First-principles data

| Compound | Symmetry | System | Functional | Remark | Result |
|---|---|---|---|---|---|
| gaseous WBr2 | - | name: tungsten dibromide | G0W0@ωB97X-D3(BJ)//ωB97X-D3(BJ) | not checked against measurements | ionisation energy of occupied level 7, counted from the highest, degenerate levels grouped 12.0 eV; ionisation energy of occupied level 8, counted from the highest, degenerate levels grouped 13.0 eV; ionisation energy of occupied level 9, counted from the highest, degenerate levels grouped 13.3 eV; ionisation energy of occupied level 10, counted from the highest, degenerate levels grouped 23.8 eV |
| an extra Zn atom in amorphous La2O3 | - | charge +1, Fermi level at mid-gap, mean over cells' lowest sites | PBEsol on r²SCAN geometries | not checked against measurements; a learned potential made the glass; charge or spin leaves the guest in some cells; the glass settled further in some cells | solution energy relative to bulk Zn 0.66 eV; E_sol (ref. free Zn atom) -0.92 eV |
| gaseous MoCl3I | - | name: trichloroiodomolybdenum | binary-encounter-Bethe (BEB) theory on G0W0 levels//ωB97X-D3(BJ) | not checked against measurements | electron-impact ionisation rate coefficient for Maxwellian electrons at kT = 2 eV 6.3e-16 m³/s; electron-impact ionisation rate coefficient for Maxwellian electrons at kT = 3 eV 5.1e-15 m³/s; electron-impact ionisation rate coefficient for Maxwellian electrons at kT = 5 eV 3.2e-14 m³/s; electron-impact ionisation rate coefficient for Maxwellian electrons at kT = 10 eV 1.6e-13 m³/s |
| hydroxylated monoclinic-phase HfO₂ (1̄11), OH site density 2.3 per nm² terminal plus 2.3 per nm² bridging | - | reaction O-H* + SiH2(NEt2)2 → O-SiH2(NEt2)* + HNEt2 (first ligand exchange), 1.31 nm² surface cell | ωB97M-V//r²SCAN+rVV10 | r2SCAN+rVV10 missed its lab check on barriers; a barrierless path may exist; a higher saddle may lie on the way; a lower path may exist; the by-product is still bonded; the reference surface relaxed to a lower form | reverse activation energy from the adsorbed products 0.30 eV |
| Si₂H₆ adsorbed on (111)-oriented, Ni/Si-terminated NiSi after prior adsorption of 2.6 PF₃ per nm² | - | surface cell area 1.16 nm² | r²SCAN+rVV10//rev-vdW-DF2 | the same calculation in rev-vdW-DF2 missed its lab check on clean surfaces; an adsorbed state may be short-lived; it binds differently on the clean surface | change in adsorption energy relative to the clean surface (positive = weaker binding) 0.18 eV |
| SiH2I2 adsorbed on Si-terminated PtSi(011) (axes b < a < c) precovered with 3.8 CH3 per nm² | - | 1.58 nm² cell | r²SCAN+rVV10//rev-vdW-DF2 | the same calculation in rev-vdW-DF2 missed its lab check on clean surfaces | E_ad (negative = bound) -0.62 eV |
| diffusion of subsurface F toward the Sc-terminated ScSi(010) surface | - | axes c < a < b, 1.7 F atoms/nm², from its most stable site 2.15 to 4.3 Å deep to that up to 2.15 Å deep | BEEF-vdW + harmonic transition-state theory on rescaled rev-vdW-DF2 geometries and vibrations | not checked against measurements | log₁₀ rate constant (s⁻¹) at 200 °C -5.6; log₁₀ rate constant (s⁻¹) at 300 °C -2.3; log₁₀ rate constant (s⁻¹) at 400 °C 0.0 |
| ZrCp(NMe2)3 adsorbed on hydroxylated rutile SnO2(110), with 4.7 terminal OH and 4.7 bridging OH per nm² | - | coverage 0.78 per nm², reacted: ZrC11H24N3 (with H from the surface, on O) | HSE06-D3//r²SCAN+rVV10 | not checked against measurements; depends on the slab's thickness; other products may be lower | reactive adsorption energy from the gas (negative if exothermic) -1.67 eV |
| cubic Y2O3 | Ia-3 | Hf on Y's site next to Si on Y's site, charge 0, C1 symmetry, local vibrational mode: the 3rd highest of 3 | HSE06 at r²SCAN's lattice | its lab check passed, but had no case like this | ν_harm 710 cm⁻¹ |
| rutile TiO2 | P42/mnm | vacancy of Ti, net spin 2 μB at charge 0 and 1 μB at charge -1 | HSE06 | one charge is never the lowest (negative U); one vibration describes it poorly; depends on the cell's size; from an extrapolated curve; such values missed their lab check | Huang–Rhys factor in charge state 0, starting from the geometry of charge state -1 73 |
| amorphous GaZnO_x (Ga/Zn = 2/1) | - | H atom (neighbours Ga at 1.63 Å (which has 4 O), Zn at 1.74 Å (3 O); nearest O at 2.62 and 2.67 Å) at an O vacancy holding one H (charge 0; as H on metal; the missing O was bonded to 2 Ga and 1 Zn; nearest metals Ga at 1.6 Å, Zn at 1.8 Å, Ga at 3.0 Å, Zn at 3.3 Å and Ga at 3.4 Å) | r2SCAN | not checked against measurements; a learned potential made the glass; this form is never the stable one in HSE06 | Fermi contact term of the ¹H hyperfine interaction 1.6 MHz; principal ¹H hyperfine coupling constant of least magnitude 0.2 MHz; principal ¹H hyperfine coupling constant of intermediate magnitude 0.8 MHz; ¹H A-tensor principal value (largest by absolute value) 3.9 MHz |
| amorphous InGaO_x (In/Ga = 3/1) | - | In atom (bonded to 4 O at 2.05 to 2.15 Å), no defects, quench #8 | r²SCAN with semicore states | such values missed their lab check, which had only other elements; a learned potential made the glass | ¹¹⁵In NQCC (C_Q) 238 MHz |
| theta-Al₂O₃ | - | H–Si complex (Hᵢ–Si_Al), charge 0, C1 symmetry, local vibrational mode: the highest of 3, mainly a stretch of Si-H | r2SCAN | the neighbours' giving way would lower it by roughly 1% | anharmonic fundamental wavenumber without mode coupling 2191 cm⁻¹; anharmonic wavenumber of the first overtone 4349 cm⁻¹; anharmonic fundamental wavenumber with deuterium substituted for hydrogen 1576 cm⁻¹; anharmonic isotopic frequency ratio ν_H/ν_D 1.391; relative anharmonic shift from the harmonic wavenumber -1.5 % |
| Mo | Im-3m | Re on Mo's site at the 1/2⟨111⟩ 71° mixed dislocation, Burgers vector 1/2⟨111⟩, line along ⟨111⟩, glide plane (110), one defect per 8.1 Å of line | PBEsol | - | distance between Re and its closest neighboring atom at the core 2.45 Å; Löwdin Q(Re), core site 0.15 e; separation between the most favourable binding site and the centre of the dislocation core 1.2 Å; percentage excess in Voronoi volume at its preferred site in the pristine core -3.4 % |
| romarchite (SnO) | - | H–F complex (Hᵢ–F_O), charge +2, atom: O with 1 H at 0.99 Å, 3 Sn at 2.26 to 2.39 Å and 1 F at 2.51 Å, 1.0 Å from the defect | HSE06 ΔSCF on r²SCAN geometries | such values missed their lab check | O 1s core-electron binding energy shift (ΔCEBE) relative to the pristine lattice 1.81 eV |
| C on O's site in a stack of monoclinic HfO2(010) between TiN(001) electrodes with 3.7 more O per nm² | - | 9.9 Å from the electrode's outer plane at interface 1, in the monoclinic HfO2, at a site bonded to 3 Hf, 9.4×10¹³ per cm² | r2SCAN | one site in one model; not checked against measurements | defect formation energy at the Fermi energy of the electrode relative to graphite and O₂ molecules 9.00 eV |
| encounter complex for gas-phase conversion of TiH₃Br and SiH₄ into TiH₄ and SiH₃Br by ligand exchange | - | 2S+1 = 1 | ωB97X-D3(BJ) | - | Si-Br bond distance (bond that forms during the reaction) 4.29 Å; silicon-bromine bond order from Mayer analysis for the bond that the reaction forms 0.00 |
| gas-phase formation of W(OOH)Cl₄ and HCl from WCl₅ and H₂O₂ by protonolysis | - | - | transition-state theory with Eckart tunneling on r²SCAN-D4//ωB97X-D3(BJ) | the same calculation in ωB97M-V missed its lab check on rates; strong spin-orbit coupling is left out | log10 k_HPL at 100 °C (k in cm³/molecule/s) -13.1; log10 k_HPL at 200 °C (k in cm³/molecule/s) -13.3; log10 k_HPL at 300 °C (k in cm³/molecule/s) -13.3; log10 k_HPL at 400 °C (k in cm³/molecule/s) -13.4 |
| V_O in a-In-Ga-Zn-O (In:Ga:Zn = 5:1:3) | - | 168-atom model no. 5 | r²SCAN + transition-state theory | a learned potential made the glass; not checked against measurements | lg(D_0 / cm² s⁻¹), charge state +2, Arrhenius fit over 100–400 °C -1.2 |
| unfunctionalized RuAl(110) | - | ordered monolayer of the thiol C6H5F9S (R-SH → RS* + ½ H2, R = 1H,1H,2H,2H-perfluorohexyl), 2.28 molecules/nm², 2 per cell | rev-vdW-DF2 | this kind of calculation missed its lab check; r2SCAN+rVV10's magnetism here may be an artefact; such changes were mostly too negative | coating-induced work function change -0.03 eV |
| Ga1 P1 | - | P-on-Ga antisite (PGa), charge +1, Td symmetry, local vibrational mode: the 2nd highest of 2, 3-fold degenerate, in a phonon gap | r2SCAN | its lab check passed, but had no case like this; the cell may be too small | ν_harm 276 cm⁻¹; harmonic wavenumber for a supercell of 64 lattice sites with single-k-point sampling 267 cm⁻¹ |
| Ag grain-boundary diffusion in the (101̄1)[12̄10] symmetric tilt GB of HCP Ru | - | - | r2SCAN | this method missed its lab check | energy of substitutional Ag above the most favourable Ag configuration there 0.00 eV; energy of the Ag_Ru–V_Ru pair relative to the most stable Ag state there 1.46 eV |
| SiHCl₃(ads) → SiCl₃(ads) + H(ads) on MoSi₂(112) (tetragonal, Si termination, Cl precoverage 8.1 nm⁻²) | - | surface cell area 1.24 nm² | rev-vdW-DF2 | this method missed its lab check on clean surfaces' barriers; the surface itself rearranges; the layer has a lower arrangement that the search missed; the layer rearranges into a higher form than its reference, and a lower one may exist; may include a further rebuilding of the surface | E_TS − E_IS, with the adsorbed reactant as initial state 2.31 eV |
| the gas-phase protolysis Ta(N(CH3)2)5 + CH3OH → Ta(N(CH3)2)4(CH3O) + HN(CH3)2 | - | - | PBE0-D3(BJ)//ωB97X-D3(BJ) | the same calculation in ωB97M-V missed its lab check on transition metals' reaction enthalpies | enthalpy of reaction at 298 K -59.0 kJ/mol |